Ca2MgNi4P3 in P-4m2, tetragonal by r²SCAN -> product of resistivity and electron mean free path along the least favourable axis 15.8 ×10⁻¹⁶ Ω m²
Ca8Al2Ge in Immm, orthorhombic by r²SCAN -> product of resistivity and electron mean free path along the least favourable axis 91.3 ×10⁻¹⁶ Ω m², transport spin polarization P_t 18 %
Mg2Pd3Ag3 in Pmmm, orthorhombic by r²SCAN -> product of resistivity and electron mean free path along the least favourable axis 18.1 ×10⁻¹⁶ Ω m²
TlCoTc2O8 in C2/m, monoclinic by r²SCAN+U -> product of resistivity and electron mean free path along the least favourable axis 212 ×10⁻¹⁶ Ω m², transport spin polarization P_t -100 %
TiNi4Pt7 in P-1 by r²SCAN -> product of resistivity and electron mean free path along the least favourable axis 14.7 ×10⁻¹⁶ Ω m², transport spin polarization P_t 8 %
TiV4Fe5 in P4/mmm, tetragonal by r²SCAN -> product of resistivity and electron mean free path along the least favourable axis 11.2 ×10⁻¹⁶ Ω m², transport spin polarization P_t 56 %
Na4Pu3HfS8 in R-3m by r²SCAN -> product of resistivity and electron mean free path along the least favourable axis 528 ×10⁻¹⁶ Ω m², transport spin polarization P_t 100 %
Pt9Zn2Sn in P4/mmm, tetragonal by r²SCAN -> product of resistivity and electron mean free path along the least favourable axis 16.8 ×10⁻¹⁶ Ω m²
IrPd3Sn4 in Pm, monoclinic by r²SCAN -> product of resistivity and electron mean free path along the least favourable axis 36.5 ×10⁻¹⁶ Ω m²
Ba2InSn3 in Fmmm by r²SCAN -> product of resistivity and electron mean free path along the least favourable axis 64.1 ×10⁻¹⁶ Ω m²
Pd4Cu3Au in Pmma, orthorhombic by r²SCAN -> product of resistivity and electron mean free path along the least favourable axis 15.7 ×10⁻¹⁶ Ω m²
Ru2AuZn9 in P4/mmm, tetragonal by r²SCAN -> product of resistivity and electron mean free path along the least favourable axis 21.2 ×10⁻¹⁶ Ω m²
ZnIn4Ga3 in C2/m, monoclinic by r²SCAN -> product of resistivity and electron mean free path along the least favourable axis 12.4 ×10⁻¹⁶ Ω m²
BaCoGe in C2/m, monoclinic by r²SCAN -> product of resistivity and electron mean free path along the least favourable axis 244 ×10⁻¹⁶ Ω m²
Sr2AgAu3Bi4 in P-4m2 by r²SCAN+rVV10 -> product of resistivity and electron mean free path along the least favourable axis 55.3 ×10⁻¹⁶ Ω m²
W2CoPt in I4/mmm by r²SCAN -> product of resistivity and electron mean free path along the least favourable axis 19.4 ×10⁻¹⁶ Ω m²